DFT results

We ran HSEsol on Na₂W₄O₁₃ in No. 2 and found that its computed least direct gap is 4.55 eV, its density is 6.50 g/cm³ and its energy above competing phases is 77 meV/atom.
When GaMo₃O₆ in No. 12 is calculated with DFT-r2SCAN, the volume is 12 Å³ per atom.